compound & space group & theory & magnetic moment [Bohr magnetons per atom] \\
\hline
NiThSi & I41md & r2SCAN+rVV10 & 0.00 \\
Ir2AcB2 & I4/mmm & PBE & 0.00 \\
Al3ScC3 & P63/mmc & r²SCAN & 0.00 \\
AgSc3O & Pm-3m & r²SCAN & 0.00 \\
Ti2CeSi & Cmcm & r²SCAN & 0.00 \\
Ra5Nb2O11 & Cm & r²SCAN & 0.00 \\
tetragonal LaC2 & I4/mmm & r2SCAN+rVV10 & 0.00 \\
Hf2GeO6 & I41/a & r²SCAN & 0.00 \\
Na13C6H6Cl13 & Cccm & r²SCAN & 0.00 \\
Bi2Ac2K2O & I4/mmm & r2SCAN+rVV10 & 0.00 \\
V2Hf & I41/amd & r²SCAN & 0.00 \\
TiRb4O4 & C2/c & r²SCAN & 0.00 \\